Formula  Symmetry  Case  Functional  Result
diamond cubic Si  Fd-3m  interstitial Os, charge 0, spin 1, about Td symmetry, nucleus: Si with 4 Si at 2.32 to 2.39 Å and 1 Os at 2.45 Å, 2.45 Å from the atom with the most spin, mean of 4 alike  HSE06  Voronoi atomic spin population ρ 0.148 electrons; integrated s spin density inside the atomic PAW sphere 0.004 electrons; PAW-sphere p spin population of the atom 0.060 electrons; d-projected spin magnetization within the atom's PAW sphere -0.001 electrons
4H-silicon carbide  -  Co_{i} center, 4H polytype, charge +1, spin 1, about C3v symmetry, nucleus: Si with 4 C at 1.87 to 1.88 Å, 3.96 Å from the atom with the most spin, mean of 3 alike  DD-PBE0 on HSE06 geometries  Voronoi atomic spin population ρ 0.016 electrons